We ran DFT-r2SCAN on the 36 In atoms in amorphous oxide with a metal composition of In:Ga:Zn = 2:1:1 (sample 1, generated by quenching, no defect introduced) (remark: not checked against measurements; a learned potential made the glass) and found that its mean In 1s core-level binding-energy shift in the initial-state approximation for the 24 sites bonded to 5 O, with respect to the mean of all In sites is 0.01 eV and its mean In 1s core-level binding-energy shift in the initial-state approximation for the 11 sites bonded to 6 O, with respect to the mean of all In sites is -0.06 eV. When the 7 In atoms in amorphous In-Ga-Zn oxide (In:Ga:Zn = 1:3:6) (defect-free, quenched sample 1) is calculated with DFT-r2SCAN (remark: not checked against measurements; a learned potential made the glass), the mean In 1s core-level binding-energy shift in the initial-state approximation for the 3 sites bonded to 5 O, with respect to the mean of all In sites is -0.08 eV and the mean In 1s core-level binding-energy shift in the initial-state approximation for the 3 sites bonded to 6 O, with respect to the mean of all In sites is -0.07 eV. We ran DFT-r2SCAN on the 24 In atoms in amorphous-phase InGaZnO4 (sample 7, generated by quenching, no defect introduced) (remark: not checked against measurements; a learned potential made the glass) and found that its mean In 1s core-level binding-energy shift in the initial-state approximation for the 12 sites bonded to 5 O, with respect to the mean of all In sites is 0.10 eV and its mean In 1s core-level binding-energy shift in the initial-state approximation for the 10 sites bonded to 6 O, with respect to the mean of all In sites is -0.10 eV.